Calculated properties

According to r²SCAN with spin–orbit coupling, conduction electrons in Sn2Sb2Te5 [P-3m1, #164] (remark: The undoped crystal's own electrons and holes change the coefficient by 10 μV/K or more up to 10²⁰ per cm³ at 300 K, up to 10²⁰ at 600 K and up to 10²¹ at 900 K, and the second set's often at heavier doping and lower temperature too. Those values, of which some even have their sign reversed, hang on the overlap, and on giving electrons and holes the same relaxation time. r2SCAN can close a real gap. HSE06 gives these bands no gap) has a Seebeck coefficient (1e+18 cm⁻³ doping, 300 K) of 75 μV/K, a Seebeck coefficient (1e+19 cm⁻³ doping, 300 K) of 57 μV/K, a Seebeck coefficient (1e+20 cm⁻³ doping, 300 K) of -78 μV/K and a Seebeck coefficient (1e+21 cm⁻³ doping, 300 K) of -38 μV/K. At the r²SCAN with spin–orbit coupling level, electrons in Zr2SeS3 [Pmn21] (remark: The undoped crystal's own electrons and holes change the coefficient by 10 μV/K or more up to 10¹⁸ per cm³ at 900 K, and the second set's often at heavier doping and lower temperature too. Those values hang on the gap, and on giving electrons and holes the same relaxation time. r2SCAN usually makes a gap too narrow. HSE06 gives these bands a gap of 1.45 eV) shows a Seebeck coefficient (1e+18 cm⁻³ doping, 300 K) of -619 μV/K, a Seebeck coefficient (1e+19 cm⁻³ doping, 300 K) of -422 μV/K, a Seebeck coefficient (1e+20 cm⁻³ doping, 300 K) of -235 μV/K and a Seebeck coefficient (1e+21 cm⁻³ doping, 300 K) of -97 μV/K. According to HSE06 with spin–orbit coupling, conduction electrons in SrAgAlF6 [P-31c, #163] has a Seebeck coefficient (1e+18 cm⁻³ doping, 300 K) of -424 μV/K, a Seebeck coefficient (1e+19 cm⁻³ doping, 300 K) of -231 μV/K and a Seebeck coefficient (1e+20 cm⁻³ doping, 300 K) of -77 μV/K. According to r²SCAN with spin–orbit coupling, p-type conduction in YAsSe [Pnma, #62] (remark: The undoped crystal's own electrons and holes change the coefficient by 10 μV/K or more up to 10¹⁹ per cm³ at 300 K, up to 10²⁰ at 600 K and up to 10²⁰ at 900 K, and the second set's often at heavier doping and lower temperature too. Those values, of which some even have their sign reversed, hang on the gap, and on giving electrons and holes the same relaxation time. r2SCAN usually makes a gap too narrow. HSE06 gives these bands a gap of 0.10 eV) has a Seebeck coefficient (1e+18 cm⁻³ doping, 300 K) of -22 μV/K, a Seebeck coefficient (1e+19 cm⁻³ doping, 300 K) of 144 μV/K, a Seebeck coefficient (1e+20 cm⁻³ doping, 300 K) of 41 μV/K and a Seebeck coefficient (1e+21 cm⁻³ doping, 300 K) of 46 μV/K. According to HSE06 with spin–orbit coupling, holes in Cd(CH4N2S)2(SCN)2 [P-1] (remark: The holes are so heavy that they may hop rather than move in bands, which the calculation assumes) has a Seebeck coefficient (1e+18 cm⁻³ doping, 300 K) of 753 μV/K, a Seebeck coefficient (1e+19 cm⁻³ doping, 300 K) of 555 μV/K, a Seebeck coefficient (1e+20 cm⁻³ doping, 300 K) of 358 μV/K and a Seebeck coefficient (1e+21 cm⁻³ doping, 300 K) of 168 μV/K. At the r²SCAN with spin–orbit coupling level, holes in BaCaMgTe3 [Cmcm] shows a Seebeck coefficient (1e+18 cm⁻³ doping, 300 K) of 440 μV/K, a Seebeck coefficient (1e+19 cm⁻³ doping, 300 K) of 251 μV/K, a Seebeck coefficient (1e+20 cm⁻³ doping, 300 K) of 118 μV/K and a Seebeck coefficient (1e+21 cm⁻³ doping, 300 K) of 40 μV/K. According to r²SCAN with spin–orbit coupling, p-type conduction in Zn3InGaO6 [R3m, #160] has a Seebeck coefficient (1e+18 cm⁻³ doping, 300 K) of 624 μV/K, a Seebeck coefficient (1e+19 cm⁻³ doping, 300 K) of 427 μV/K, a Seebeck coefficient (1e+20 cm⁻³ doping, 300 K) of 235 μV/K and a Seebeck coefficient (1e+21 cm⁻³ doping, 300 K) of 61 μV/K. At the HSE06 with spin–orbit coupling level, conduction electrons in CdGeN2 (cadmium germanium nitride) [I-42d, #122] shows a Seebeck coefficient (1e+18 cm⁻³ doping, 300 K) of -272 μV/K, a Seebeck coefficient (1e+19 cm⁻³ doping, 300 K) of -106 μV/K and a Seebeck coefficient (1e+20 cm⁻³ doping, 300 K) of -28 μV/K. At the r²SCAN with spin–orbit coupling level, p-type conduction in LiGaAs2O7 [C2, #5] shows a Seebeck coefficient (1e+18 cm⁻³ doping, 300 K) of 705 μV/K, a Seebeck coefficient (1e+19 cm⁻³ doping, 300 K) of 507 μV/K, a Seebeck coefficient (1e+20 cm⁻³ doping, 300 K) of 311 μV/K and a Seebeck coefficient (1e+21 cm⁻³ doping, 300 K) of 139 μV/K. According to r²SCAN with spin–orbit coupling, holes in PrAsS [Pnma] (remark: The undoped crystal's own electrons and holes change the coefficient by 10 μV/K or more up to 10¹⁸ per cm³ at 300 K, up to 10¹⁹ at 600 K and up to 10²⁰ at 900 K, and the second set's often at heavier doping and lower temperature too. Those values, of which some even have their sign reversed, hang on the gap, and on giving electrons and holes the same relaxation time. r2SCAN usually makes a gap too narrow. In the DFT code and without spin-orbit coupling, HSE06 gives these bands a gap of 0.05 eV) has a Seebeck coefficient (1e+18 cm⁻³ doping, 300 K) of 73 μV/K, a Seebeck coefficient (1e+19 cm⁻³ doping, 300 K) of 152 μV/K, a Seebeck coefficient (1e+20 cm⁻³ doping, 300 K) of 39 μV/K and a Seebeck coefficient (1e+21 cm⁻³ doping, 300 K) of 40 μV/K. According to r²SCAN with spin–orbit coupling, electrons in Ca3SnTe4 [P4/mmm] (remark: The undoped crystal's own electrons and holes change the coefficient by 10 μV/K or more up to 10¹⁸ per cm³ at 900 K, and the second set's often at heavier doping and lower temperature too. Those values hang on the gap, and on giving electrons and holes the same relaxation time. r2SCAN usually makes a gap too narrow. HSE06 gives these bands a gap of 0.86 eV) has a Seebeck coefficient (1e+18 cm⁻³ doping, 300 K) of -388 μV/K, a Seebeck coefficient (1e+19 cm⁻³ doping, 300 K) of -199 μV/K, a Seebeck coefficient (1e+20 cm⁻³ doping, 300 K) of -76 μV/K and a Seebeck coefficient (1e+21 cm⁻³ doping, 300 K) of -26 μV/K. At the r²SCAN with spin–orbit coupling level, holes in Ag2SiS3 [P21/c] shows a Seebeck coefficient (1e+18 cm⁻³ doping, 300 K) of 626 μV/K, a Seebeck coefficient (1e+19 cm⁻³ doping, 300 K) of 428 μV/K, a Seebeck coefficient (1e+20 cm⁻³ doping, 300 K) of 236 μV/K and a Seebeck coefficient (1e+21 cm⁻³ doping, 300 K) of 81 μV/K. At the r²SCAN with spin–orbit coupling level, holes in Ba2CdUO6 [Fm-3m] shows a Seebeck coefficient (1e+18 cm⁻³ doping, 300 K) of 644 μV/K, a Seebeck coefficient (1e+19 cm⁻³ doping, 300 K) of 446 μV/K, a Seebeck coefficient (1e+20 cm⁻³ doping, 300 K) of 254 μV/K and a Seebeck coefficient (1e+21 cm⁻³ doping, 300 K) of 100 μV/K. At the r²SCAN with spin–orbit coupling level, electrons in Ca2PO3N [Pnma] shows a Seebeck coefficient (1e+18 cm⁻³ doping, 300 K) of -432 μV/K, a Seebeck coefficient (1e+19 cm⁻³ doping, 300 K) of -240 μV/K, a Seebeck coefficient (1e+20 cm⁻³ doping, 300 K) of -83 μV/K and a Seebeck coefficient (1e+21 cm⁻³ doping, 300 K) of -65 μV/K. At the r²SCAN with spin–orbit coupling level, electrons in KB5O6(OH)4·2H2O [Aea2] shows a Seebeck coefficient (1e+18 cm⁻³ doping, 300 K) of -427 μV/K, a Seebeck coefficient (1e+19 cm⁻³ doping, 300 K) of -234 μV/K and a Seebeck coefficient (1e+20 cm⁻³ doping, 300 K) of -79 μV/K. According to r²SCAN with spin–orbit coupling, conduction electrons in Ti2O(PO4)2 [P-1, #2] (remark: The electrons are so heavy that they may hop rather than move in bands, which the calculation assumes) has a Seebeck coefficient (1e+18 cm⁻³ doping, 300 K) of -772 μV/K, a Seebeck coefficient (1e+19 cm⁻³ doping, 300 K) of -574 μV/K, a Seebeck coefficient (1e+20 cm⁻³ doping, 300 K) of -376 μV/K and a Seebeck coefficient (1e+21 cm⁻³ doping, 300 K) of -187 μV/K. According to r²SCAN with spin–orbit coupling, p-type conduction in ordered Hf0.5Zr0.5O2 [P-4m2, #115] has a Seebeck coefficient (1e+18 cm⁻³ doping, 300 K) of 780 μV/K, a Seebeck coefficient (1e+19 cm⁻³ doping, 300 K) of 581 μV/K, a Seebeck coefficient (1e+20 cm⁻³ doping, 300 K) of 384 μV/K and a Seebeck coefficient (1e+21 cm⁻³ doping, 300 K) of 197 μV/K. According to r²SCAN with spin–orbit coupling, p-type conduction in black arsenic (remark: The undoped crystal's own electrons and holes change the coefficient by 10 μV/K or more up to 10¹⁹ per cm³ at 300 K, up to 10¹⁹ at 600 K and up to 10²⁰ at 900 K, and the second set's often at heavier doping and lower temperature too. Those values, of which some even have their sign reversed, hang on the gap, and on giving electrons and holes the same relaxation time. r2SCAN usually makes a gap too narrow. HSE06 gives these bands a gap of 0.28 eV) has a Seebeck coefficient (1e+18 cm⁻³ doping, 300 K) of 8 μV/K, a Seebeck coefficient (1e+19 cm⁻³ doping, 300 K) of 144 μV/K and a Seebeck coefficient (1e+20 cm⁻³ doping, 300 K) of 59 μV/K. At the r²SCAN with spin–orbit coupling level, electrons in MgZn2O3 [Imm2] shows a Seebeck coefficient (1e+18 cm⁻³ doping, 300 K) of -326 μV/K, a Seebeck coefficient (1e+19 cm⁻³ doping, 300 K) of -146 μV/K and a Seebeck coefficient (1e+20 cm⁻³ doping, 300 K) of -40 μV/K. According to r²SCAN with spin–orbit coupling, conduction electrons in Ba4OCl6 (barium oxychloride) [P63mc, #186] has a Seebeck coefficient (1e+18 cm⁻³ doping, 300 K) of -477 μV/K, a Seebeck coefficient (1e+19 cm⁻³ doping, 300 K) of -292 μV/K, a Seebeck coefficient (1e+20 cm⁻³ doping, 300 K) of -164 μV/K and a Seebeck coefficient (1e+21 cm⁻³ doping, 300 K) of -75 μV/K. According to HSE06 with spin–orbit coupling, conduction electrons in BaPd2S4 [P21/m, #11] has a Seebeck coefficient (1e+18 cm⁻³ doping, 300 K) of -484 μV/K, a Seebeck coefficient (1e+19 cm⁻³ doping, 300 K) of -288 μV/K, a Seebeck coefficient (1e+20 cm⁻³ doping, 300 K) of -113 μV/K and a Seebeck coefficient (1e+21 cm⁻³ doping, 300 K) of -28 μV/K. According to r²SCAN with spin–orbit coupling, p-type conduction in Dy3InC [Pm-3m, #221] (remark: The undoped crystal's own electrons and holes change the coefficient by 10 μV/K or more up to 10²⁰ per cm³ at 300 K, up to 10²⁰ at 600 K and up to 10²¹ at 900 K, and the second set's often at heavier doping and lower temperature too. Those values, of which some even have their sign reversed, hang on the overlap, and on giving electrons and holes the same relaxation time. r2SCAN can close a real gap. In the DFT code and without spin-orbit coupling, HSE06 gives these bands no gap) has a Seebeck coefficient (1e+18 cm⁻³ doping, 300 K) of -45 μV/K, a Seebeck coefficient (1e+19 cm⁻³ doping, 300 K) of -41 μV/K, a Seebeck coefficient (1e+20 cm⁻³ doping, 300 K) of 3 μV/K and a Seebeck coefficient (1e+21 cm⁻³ doping, 300 K) of 52 μV/K. According to HSE06 with spin–orbit coupling, holes in AgCu2TaS4 [P-42m] has a Seebeck coefficient (1e+18 cm⁻³ doping, 300 K) of 561 μV/K, a Seebeck coefficient (1e+19 cm⁻³ doping, 300 K) of 366 μV/K, a Seebeck coefficient (1e+20 cm⁻³ doping, 300 K) of 188 μV/K and a Seebeck coefficient (1e+21 cm⁻³ doping, 300 K) of 62 μV/K. At the r²SCAN with spin–orbit coupling level, electrons in Sr3PN [Pm-3m] (remark: The undoped crystal's own electrons and holes change the coefficient by 10 μV/K or more up to 10¹⁸ per cm³ at 900 K, and the second set's often at heavier doping and lower temperature too. Those values hang on the gap, and on giving electrons and holes the same relaxation time. r2SCAN usually makes a gap too narrow. HSE06 gives these bands a gap of 1.29 eV) shows a Seebeck coefficient (1e+18 cm⁻³ doping, 300 K) of -430 μV/K, a Seebeck coefficient (1e+19 cm⁻³ doping, 300 K) of -237 μV/K, a Seebeck coefficient (1e+20 cm⁻³ doping, 300 K) of -83 μV/K and a Seebeck coefficient (1e+21 cm⁻³ doping, 300 K) of -23 μV/K.